Calculated properties

1. Sc3In3Al2N8 (scandium indium aluminum nitride) (#156), neutral Va_Sc, 32-atom supercell, referenced to the pure elements: r2SCAN+rVV10 formation energy E_f 9.82 eV
2. cubic perovskite SrFeO3 (Pm-3m): HISS average DOS within approximately ±0.4 eV of the Fermi level 0.074 states/eV per atom, spin polarization around the Fermi energy 99.98 %, polycrystalline shear modulus in the Voigt-Reuss-Hill approximation 111.3 GPa, polycrystalline Young's modulus (Hill) 275.9 GPa, C11 302.2 GPa, C12 113.9 GPa
3. SrPtIn (P213): DFT (r2SCAN) unit-cell edge length a 7.033 Å, calculated density 7.591 g/cc, average nearest-neighbor distance ⟨dNN⟩ 2.827 Å, min. internuclear distance 2.627 Å
4. intermetallic TaW2Mo3 (#123), Ti_Ta, 1 of 4 replaced: r2SCAN+SOC average DOS within approximately ±0.4 eV of the Fermi level 0.462 states/eV per atom
5. AuAsTe (C2/m), (100) surface, 5.9 Å film: DFT (LDA) WF 4.49 eV
6. MgCu2Zn4 (I4/mmm): DFT (r2SCAN) unit-cell edge length a 6.362 Å, unit cell dimension c 4.910 Å
7. As1 Bi1 Ni1 O5 (#2), Ag_Ni, 1 of 4 replaced: r2SCAN+rVV10 net μ_spin per cell 7 μ_B, maximum local spin moment 1.702 μ_B
8. intermetallic GdHg (110) surface (#221), slab thickness = 15.7 Å: DFT-PBEsol average nearest-neighbor distance ⟨dNN⟩ 3.162 Å, height difference between the highest and lowest nuclei in the film 13.07 Å, min. internuclear distance 3.142 Å
9. intermetallic RhAl3 (0001) surface (#194), slab thickness = 15.5 Å: rev-vdW-DF2 (remark: doubtful: it includes the strain energy of another functional's geometry) surface energy σ 1.53 J/m2
10. C4 Nb1 Si1 Ta2 (11-20) surface (#156), slab thickness = 6.6 Å: DFT (r2SCAN) WF 4.06 eV
11. BaCa4TeSe4 (C2/m): DFT (r2SCAN) hole effective mass (harmonic mean over directions) 0.482 m_e, mixing energy relative to BaCa4Te5 and BaCa4Se5 in the C2/m structure 8.917 meV/atom
12. intermetallic Pt2In3 (#164), Mg_In (6-fold site), 1 of 18 replaced: r2SCAN+SOC (remark: doubtful: it includes the strain energy of another functional's geometry) energy of substitution -0.77 eV
13. silicon monotelluride (SiTe) (#5), isolated sheet, 2L: DFT (LDA) theoretical bandgap energy 0.37 eV [lab value: bulk SiTe (amorphous): optical gap 1.24 eV (mobility edge to mobility edge transition, pump-probe reflectivity)]
14. MgZn2O3 (magnesium zinc oxide) (#156), Ga_Zn (site 4 of 4), 1 of 16 replaced: rev-vdW-DF2 (remark: doubtful: it includes the strain energy of another functional's geometry) energy of substitution -0.13 eV
15. NaAg2BiBr6 (sodium silver bismuth bromide) (#146), neutral O_i, 30-site supercell: DFT-PBEsol theoretical largest gap near EF 1.736 eV, theoretical ε(lowest unoccupied) − ε(highest occupied) 1.736 eV
16. Ge3 Mo1 Si1 W1 (010) surface (#8), slab thickness = 8.2 Å: hybrid DFT (HSE06) (remark: doubtful: it includes the strain energy of another functional's geometry) surface energy σ 2.45 J/m2